{"formula": "Nb substituting for one Si atom at a depth of 6.1 Å in Si-terminated CoSi2(111)", "xc": "rev-vdW-DF2", "height of Nb relative to the top atomic plane of the clean surface [angstrom]": -6.06, "off-site displacement of Nb [angstrom]": 0.03, "distance from the niobium atom to its nearest cobalt neighbor [angstrom]": 2.37, "distance from the niobium atom to its nearest silicon neighbor [angstrom]": 2.73, "Bader net atomic charge Q(Nb) [e]": 1.12, "maximum host-atom displacement [angstrom]": 0.18}
{"formula": "B2 adsorbed on Si-terminated tetragonal MoSi2(112)", "xc": "rev-vdW-DF2", "q_Bader(ads) [e]": -1.75, "adsorption-induced work function change at a coverage of one adsorbate per 1.24 nm² [eV]": 0.26, "wavenumber of the stiffest harmonic adsorbate mode [1/cm]": 1135}
{"formula": "short-circuited TiN(111)/Hf0.5Zr0.5O2(001)/TiN(111) capacitor with a polar Pca2_1 film and Ti-terminated electrodes", "case": "8 cation planes thick, ordered alloy, rock-salt TiN strained to fit the film, abrupt single-domain model, polarization counted from cubic fluorite, polarized from bottom to top, with one O vacancy between cation planes 3 and 4 from the bottom, on a site that is threefold in the bulk, one per 79 Å², neutral cell", "xc": "r2SCAN+rVV10", "remark": "not checked against measurements; the film became distorted at an interface", "distance from the removed atom's site to the nearest zirconium after ionic relaxation [angstrom]": 1.98, "distance from the removed atom's site to the nearest oxygen after ionic relaxation [angstrom]": 2.43, "distance from the removed atom's site to the nearest hafnium after ionic relaxation [angstrom]": 2.16}
{"formula": "bare Ru(0001)", "case": "reaction FC6H4NH2 → C6H5FN* + H* (by C-H scission), 1.01 nm² cell", "xc": "r2SCAN+rVV10", "Bader charge of the reacting Ru atom at the transition state [e]": 0.09, "Bader charge of the reacting C atom at the transition state [e]": -0.21, "Bader charge of the reacting H atom at the transition state [e]": -0.04}
{"formula": "amorphous InGaZnO_x (In/Ga/Zn molar ratio 1/1/2)", "case": "O atom (bonded to 3 In and 1 Zn; 2.97 Å from the defect) at an O vacancy holding one H (charge -1; as H on metal; the missing O was bonded to 2 In and 2 Zn; nearest metals In at 1.7 Å, Zn at 1.9 Å, Zn at 2.0 Å, Zn at 2.6 Å and Zn at 3.3 Å)", "xc": "HSE06 on r2SCAN geometries", "remark": "such values missed their lab check; a learned potential made the glass; it may ionize in a larger cell; metals trap two of the electrons, and in HSE06 such forms are almost never as stable as charge +1; includes a lasting rearrangement of the glass", "C_Q(¹⁷O) [MHz]": -2.20}
{"formula": "bare Co(0001)", "case": "reaction Ru(EtCp)2 → Ru(EtCp)* + EtCp* (Ru(EtCp)2 = bis(ethylcyclopentadienyl)ruthenium), 0.84 nm² cell", "xc": "optB88-vdW//r2SCAN+rVV10", "remark": "r2SCAN+rVV10 missed its lab check on barriers; a higher saddle may lie on the way; a lower, reacted state exists; crowded by its periodic images", "reaction barrier from the adsorbed state [eV]": 0.68}
{"formula": "α-cristobalite SiO2(101) surface with a single-silanol density of 4.9 nm⁻²", "case": "reaction O-WCl4* + AlHMe2 → O-WHCl3* + AlMe2Cl (ligand swap with a co-reactant; following O-H* + WCl5 → O-WCl4* + HCl; the grafted W is bonded to one O and one OH of the surface), 1.63 nm² surface cell", "xc": "RPBE//r2SCAN+rVV10", "remark": "not checked against measurements", "precursor-state adsorption energy before reaction (negative = bound) [eV]": -1.30, "energy of reaction between isolated reactants and isolated products [eV]": -1.20, "reaction energy for the lowest-energy site found, between separated reactants and separated products [eV]": -0.86, "product-complex energy relative to the separated reactants (products adsorbed, not yet desorbed) [eV]": -1.23, "E_des of the gaseous product [eV]": 0.03}
{"formula": "non-crystalline Al2O3 carrying 7.2 OH per nm² of surface", "case": "C atom (in CH2O; bonded to 2 H and O, and to O of the surface) of reacted HCHO (turned into CH3O2 (with OH from the slab, on Al)), coverage 0.90 × 10¹⁴ cm⁻²", "xc": "r2SCAN ΔSCF on r2SCAN+rVV10 geometries", "remark": "one small patch, and a learned potential made the glass; the surface is metastable, as it has a lower form; other products may be lower", "C 1s core-electron binding energy (CEBE) from the adsorbate-free substrate's vacuum level on a scale anchored to one measured line [eV]": 292.68}
{"formula": "c-Si", "case": "divacancy, charge -1, spin 1/2, about Cs symmetry, nucleus: Si with 3 Si at 2.37 to 2.44 Å, 4.36 Å from the atom with the most spin, mean of 2 alike", "xc": "DD-PBE0 on HSE06 geometries", "remark": "the ground state is unsure; may not be the lowest state of this charge; may be spin-contaminated; not the lowest state that a search found", "site spin magnetisation (Voronoi-cell integration) [electrons]": 0.066}
{"formula": "intermetallic RuAl", "sg": "Pm-3m, #221", "case": "under uniaxial strain perpendicular to (100), in-plane lattice parameters fixed", "xc": "r2SCAN", "remark": "run without spin, though a magnetic state lies lower at the highest stress", "length of the most stretched Ru–Ru bond at 0% tensile strain [angstrom]": 2.981, "length of the most stretched Ru–Ru bond at 1.2% tensile strain [angstrom]": 3.017, "length of the most stretched Ru–Ru bond at 3% tensile strain [angstrom]": 3.070, "length of the most stretched Ru–Ru bond at 6% tensile strain [angstrom]": 3.160, "length of the most stretched Ru–Ru bond at 9% tensile strain [angstrom]": 3.249, "length of the most stretched Ru–Ru bond at 12% tensile strain [angstrom]": 3.339}
{"formula": "Pca2_1 HfO2:(La,Sc) with 6.25% La and 6.25% Sc on the cation sublattice and 3.12% charge-compensating V_O on the O sublattice", "case": "zero external stress, one special quasi-random Hf28La2Sc2O62 cell, domain-wall-free switching with interchange of the spacer and polar layers", "xc": "LDA", "remark": "the same calculation in r2SCAN+rVV10 missed its lab check; real films switch at far lower fields", "ideal coercive field from the steepest point of the switching energy profile, forward [MV/cm]": 11.4, "backward intrinsic coercive field (maximum-slope estimate from the switching path) [MV/cm]": 9.1}
{"formula": "the Al vacancy on Al-terminated fluorite AuAl2(111)", "case": "ideal cut, lowest-energy termination", "xc": "RPBE + transition-state theory with r2SCAN vibrations", "remark": "the same calculation in r2SCAN missed its lab check on pure metals' adatoms; this ideal face wouldn't be stable in equilibrium", "lg D_defect (D in cm²/s, 300 °C)": -7.4}
{"formula": "amorphous InGaZnO_x (In/Ga/Zn molar ratio 4/1/1)", "case": "Ga atom (bonded to 4 O; 3.26 Å from the defect) at interstitial H (charge +1; as a hydroxyl; nearest metals In at 2.4 Å, In at 2.6 Å, In at 2.7 Å, Zn at 2.7 Å and In at 3.1 Å)", "xc": "r2SCAN", "remark": "not checked against measurements; a learned potential made the glass; without the cell's charged background, about 0.2 eV higher per unit of positive charge; with the core hole its sign may differ", "initial-state chemical shift of the Ga 1s binding energy from its mean in the defect-free film [eV]": 0.44, "ΔE_B(Ga 1s, initial state) with respect to the same site in the defect-free cell [eV]": 0.08}
{"formula": "β-Ga2O3", "case": "nitrogen incorporated on the oxygen sublattice, 3-coordinate O site, mean O–Ga bond length 1.91 Å, spin-only moments 1 μB (charge +4) and 0 μB (charge +3)", "xc": "r2SCAN", "remark": "it has rearranged away from the named sites; the same atoms are lower as another defect; one charge is never the lowest (negative U); the spin is unsure; this method missed its lab check", "transition level (3+/4+) above E_v [eV]": 0.19, "transition level (3+/4+) below E_c [eV]": 2.83}
{"formula": "oxygen vacancy (V_O) close to the interface between amorphous HfO2 and amorphous Al2O3", "case": "0.5 Å from interface 2 in a-Al2O3, coordinated by 2 Al and 1 Hf", "xc": "TASK", "remark": "one site in one model; a metastable level in HSE06; the glass itself may hold the carrier; the same calculation in HSE06 missed its lab check", "(0/-1) charge transition level above the VBM of amorphous HfO2 [eV]": 4.53, "(-1/-2) charge transition level above the VBM of amorphous HfO2 [eV]": 4.44}
{"formula": "gaseous trihydrido(trimethylamine)aluminium (AlH3(NMe3))", "case": "Al atom (bonded to 3 H and N), isolated molecule", "xc": "r2SCAN on r2SCAN+rVV10 geometries", "Bader atomic charge q(Al) in the electronic ground state [e]": 2.21, "Q_Bader of Al (final state, incl. core-hole charge) [e]": 2.20}
{"formula": "gaseous MoSF4", "case": "name: tetrafluorosulfidomolybdenum", "xc": "B2GP-PLYP-D3(BJ)//ωB97X-D3(BJ)", "remark": "not checked against measurements", "ionization energy without geometry relaxation [eV]": 12.16, "E(neutral) − E(anion) with both at the neutral equilibrium geometry [eV]": 2.44, "AEA [eV]": 2.99, "anion vertical detachment energy [eV]": 3.25}
{"formula": "intermetallic Al3Sc", "sg": "Pm-3m, #221", "case": "niobium incorporated on the aluminum sublattice", "xc": "LAK + defect scattering theory", "remark": "not checked against measurements", "specific residual resistivity (dilute limit) [μΩ cm per at.%]": 25.5}
{"formula": "substrate-free HfO2 film 6 cation layers thick, cut parallel to the (100) plane of the antipolar Pbca crystal", "case": "indexing cell 10.0 Å × 5.2 Å × 5.0 Å, HCl uptake of 2 per 26 Å² per side", "xc": "r2SCAN+rVV10", "remark": "not checked against measurements; sensitive to the arrangement of H; the k-mesh can miss a band edge", "mean electron affinity χ of the two faces, referenced to the bulk conduction band minimum [eV]": 3.96}
{"formula": "gas-phase reaction AlH2Me → AlH2 + Me", "xc": "r2SCAN-D4//PBE0-D3(BJ)", "remark": "not checked against measurements", "bond dissociation enthalpy (BDE) at 298 K [kJ mol⁻¹]": 318.8}
{"formula": "(001)-oriented SrRuO3/P4mm-PbTiO3/SrRuO3 heterostructure with SrO-terminated electrodes under short-circuit boundary conditions", "case": "21 cation layers, TiO2-terminated, cubic perovskite SrRuO3 strained to match the film, abrupt interfaces, single domain", "xc": "RPBE on r2SCAN+rVV10 geometries", "remark": "the same calculation in r2SCAN+rVV10 missed its lab check; sensitive to spin; carriers spilled into the film in r2SCAN+rVV10, so barriers and fields reflect a pinned band edge, not the interface; includes any change in the interface's bonding", "change in electron Schottky barrier height on polarization reversal (P away from minus toward the electrode) [eV]": 1.52}
{"formula": "β-Si3N4", "sg": "P63/m, #176", "case": "iridium incorporated on the silicon sublattice, total spin moment of 2 μB in the -1 charge state and 1 μB in the -2 charge state", "xc": "HISS", "remark": "the spin is unsure; such values missed their lab check", "relaxation energy in charge state -1, from the equilibrium geometry of charge state -2 [eV]": 0.86, "S (q = -1, from the q = -2 geometry)": 34, "energy of the effective phonon mode at charge -1, 1D configuration coordinate for the -1/-2 transition [meV]": 20, "relaxation energy in charge state -2, from the equilibrium geometry of charge state -1 [eV]": 0.83, "S (q = -2, from the q = -1 geometry)": 27, "energy of the effective phonon mode at charge -2, 1D configuration coordinate for the -1/-2 transition [meV]": 25}
{"formula": "gas-phase dissociative ionization e⁻ + Zr(SMe)4 → Zr(SMe)3 + SMe⁺ + 2 e⁻", "xc": "B2GP-PLYP-D3(BJ)//ωB97X-D3(BJ)", "remark": "not checked against measurements", "thermochemical threshold at 0 K [eV]": 12.95}
{"formula": "amorphous In-Ga-O with In:Ga = 1:2", "case": "O atom (bonded to 1 In and 2 Ga; 1.74 Å from the defect) at interstitial H (charge -1; as a hydroxyl; nearest metals Ga at 2.3 Å, Ga at 2.6 Å, Ga at 2.7 Å, In at 2.8 Å and Ga at 3.1 Å)", "xc": "r2SCAN", "remark": "such values missed their lab check; a learned potential made the glass; metals trap two of the electrons, and in HSE06 such forms are almost never as stable as charge +1; includes a lasting rearrangement of the glass", "C_Q(¹⁷O) [MHz]": 4.35, "quadrupolar asymmetry parameter η_Q": 0.12}